We ran RPBE + dilute-defect thermodynamics with r²SCAN vibrations on Zr on Al's site in Al3Zr [I4/mmm] (site of multiplicity 4 and symmetry mmm., D023 structure) (remark: not checked against measurements) and found that its log10 of the equilibrium defect concentration per lattice site at 400 °C in the stoichiometric crystal is -18.3, its log₁₀ of the thermal-equilibrium defect concentration per lattice site at 400 °C for an 0.2 at.% Al excess is -27.9 and its log₁₀ of the thermal-equilibrium defect concentration per lattice site at 400 °C for an 0.2 at.% Zr excess is -10.5.